* non-crystalline In–Ga–Zn oxide with [In]:[Ga]:[Zn] = 1:3:2, H atom (neighbours In at 1.82 Å (which has 4 O); nearest O at 2.70 and 2.73 Å) at interstitial H (charge -1; as H on metal; nearest metals In at 1.8 Å, Ga at 2.7 Å, Ga at 2.7 Å, Zn at 2.8 Å and Zn at 2.9 Å): HSE06 on r2SCAN geometries (remark: such values missed their lab check, which had only other elements; a learned potential made the glass; usually not the lowest form at this charge) quadrupole coupling C_Q of ²H 0.046 MHz, field-gradient asymmetry η 0.01
* rutile TiO2 [P42/mnm], Mg on Ti's site, charge -1, spin 1/2, about Cs symmetry, nucleus: O with 3 Ti at 1.93 to 2.01 Å, 2.76 Å from the atom with the most spin, mean of 2 alike: HSE (remark: this charge is never the stable one) principal ¹⁷O hyperfine value (smallest in size) 0.11 MHz, principal ¹⁷O hyperfine value (middle in size) 0.18 MHz, principal ¹⁷O hyperfine value (largest in size) -9.65 MHz, core-polarization part of the isotropic ¹⁷O hyperfine coupling 2.59 MHz
* an adatom of Cu on free-standing monolayer 1T-SnS2: HSE (remark: the defect holds the carrier little better than the perfect sheet does; such values missed their lab check) transition level above valence band (+2/+1) -0.50 eV, transition level below conduction band (+2/+1) 3.02 eV, transition level relative to the vacuum level (+2/+1) -7.94 eV
* gas-phase reaction [GaPh3]2 → 2 GaPh3: a collision-limit estimate on r2SCAN-D4//PBE0-D3(BJ) (remark: not checked against measurements; the dimer is a loose pair; at the collision or kT/h limit) log10 of an upper bound on the high-pressure rate constant in s⁻¹ (200 °C) 13.0
* electron-attachment-induced fragmentation of vapor-phase MoOS2 into MoS2⁻ and neutral O: ωB97M-V//ωB97X-D3(BJ) (remark: not checked against measurements; unsure, as CCSD(T) disagrees) thermochemical threshold energy at 0 K 2.97 eV
* reaction Al(iPr-amd)Cl* → AlCl* + iPr-amd* on Al/Co-terminated CoAl(110), iPr-amd: N,N'-diisopropylacetamidinate: harmonic transition-state theory on RPBE//rev-vdW-DF2 (remark: the program warned about an electronic state) log10 of the forward rate constant in s⁻¹ (200 °C) -4.0, log10 of the forward rate constant in s⁻¹ (300 °C) -1.4, log10 of the forward rate constant in s⁻¹ (400 °C) 0.4
* 4H-SiC, Re_C defect, on the 2a site with 4 Si neighbours at a mean 1.89 Å: HSE zero phonon line (hole capture at charge 0) 1.77 eV, relaxation energy (hole capture at charge 0) 0.40 eV, mean phonon energy (hole capture at charge 0) 69 meV, lower bound on the Huang Rhys factor (hole capture at charge 0) 5.8, classical barrier to nonradiative capture (hole capture at charge 0) 1.16 eV, emission peak if radiative (hole capture at charge 0) 1.37 eV
* initially clean monoclinic HfO2(-111) with 3.1 HF per nm² adsorbed, reaction HF(g) → HF(surface, split or whole), 1.31 nm² cell: rev-vdW-DF2//r2SCAN+rVV10 (remark: not checked against measurements; a rebuilt layer, which a real surface needn't reach) mean reaction energy (from zero up to this coverage) -1.84 eV, mean reaction energy (from 1.5 per nm² up to this coverage) -1.75 eV
* free-standing Hf0.5Zr0.5O2 slab (parent phase: antipolar orthorhombic Pbca, orientation: (100), cation layers: 8), indexed on a 10.0 × 5.2 × 5.1 Å cell, Hf and Zr in alternate planes, bare: r2SCAN+rVV10 (remark: not checked against measurements) mean bond length of O bound to 2 cations (at the surface) 1.98 Å, mean Bader charge of O bound to 2 cations (at the surface) -1.23 e, mean bond length of O bound to 4 cations (at the surface) 2.22 Å, mean Bader charge of O bound to 4 cations (at the surface) -1.37 e
* beta-Si3N4 [No. 176]: optB88-vdW//rev-vdW-DF2 (remark: not checked against measurements; has imaginary modes) harmonic enthalpy of formation at 298 K (from solid Si and N2 gas at 1 bar) -1.191 eV/atom
* the aqueous cleavage of the Si-O bond of SiH-O at a corner of the cage Si4O6, whose other corners bear H (a cluster model of hydrogen silsesquioxane) by acid hydrolysis with H3O⁺, 3 further explicit waters, etchant at 1 mol/L, associative path: ωB97M-V/SMD//B3LYP-D4 (remark: this method missed its lab check; probably too high, as the hydronium must stay beside the bond) gas-phase electronic part of the Gibbs energy barrier at 25 °C -12.3 kJ/mol, continuum solvation part of the Gibbs energy barrier at 25 °C 15.7 kJ/mol, zero-point part of the Gibbs energy barrier at 25 °C 2.3 kJ/mol, thermal enthalpy part of the Gibbs energy barrier at 25 °C -2.9 kJ/mol, entropic (-TΔS) part of the Gibbs energy barrier at 25 °C 59.8 kJ/mol
* Ir(cyclo[CCHCHCHCH])(C2H4)2 adsorbed on Al/Ir-terminated IrAl(110): r2SCAN+rVV10//rev-vdW-DF2 (remark: the same calculation in rev-vdW-DF2 missed its lab check) formation energy (against Ir(s), CH4(g) and H2(g)) 9.49 eV
* strontium-doped Hf0.5Zr0.5O2 in the polar Pca2_1 phase, Sr on 3.12% of cation sites with compensating V_O on 1.56% of O sites, (001) film at +1% biaxial strain, one quasi-random Zr16Hf15SrO63 cell: r2SCAN+rVV10 mean Bader charge of Sr 1.59 e, mean Bader charge of Hf 2.73 e, mean Bader charge of Zr 2.69 e, mean Bader charge of O -1.36 e
* low-density a-InGaZnO4 (ρ = 5.24 g/cm³), O atom (bonded to 1 In and 2 Zn at 1.92 to 2.04 Å), defect-free, quenched sample 4: r²SCAN (remark: such values missed their lab check; a learned potential made the glass; the sign means little, as η is near 1) quadrupole coupling C_Q of ¹⁷O 3.53 MHz, field-gradient asymmetry η 0.98
* bare amorphous Al2O3, ligand transfer O* + SF4 → O-SF3* + F*, which hands F to a top Al atom (originally bonded to 3 O), 1.11 nm² cell: HSE06-D3(BJ)//r2SCAN+rVV10 (remark: not checked against measurements; a ligand has nearly transferred in the adsorbed state; one patch of a glass that a learned potential made) adsorption energy before reaction (negative if bound) -1.08 eV
* wurtzite GaN with Ca on 16.7% of the cation sites and Ta on 8.33% of the cation sites, stress-free, one quasi-random Ga36Ca8Ta4N48 cell, uniform polarization reversal through the layered hexagonal structure: r2SCAN+rVV10 (remark: not checked against measurements) switching barrier 321.7 meV per formula unit, energy of the reversed state relative to the start, with the dopants left in place 16.4 meV per formula unit, spontaneous polarization (half the charge switched along c) 122.9 μC/cm²